Calculations on the band of the antisymmetric Hf-Cl stretch of Cl bonded to Hf (one mode per cell) at the reacting site before the step O-H* + O-HfCl3* → (O)2HfCl2* + HCl (earlier: HfCl4 binds at O-H and loses Cl as HCl) on amorphous SiO2 with 4.1 OH/nm² (cell covering 1.5 square nanometres) with GGA-PBEsol (remark: not checked against measurements; one small patch, and a learned potential made the glass; less sure, as it couples to atoms that were held) yield a per-cell infrared absorption intensity for light polarized normal to the surface of 2.6 km/mol.
With r²SCAN+rVV10, we obtain for the band of the symmetric Ge-B stretch of BH2 bonded to two Ge (one mode per cell) at the reacting site after the step B2H6(g) → BH3* + BH3(g) (at the two atoms of one dimer (bare Ge and bare Ge)) on otherwise H-covered Si(001)-2×1, with its top layer of Ge (cell covering 2.4 square nanometres) (remark: not checked against measurements; this method's intensities are noisy on Si and Ge, and weak ones by twofold or more; the product may have lower forms) a per-cell infrared absorption intensity for light polarized normal to the surface of 0.4 km/mol.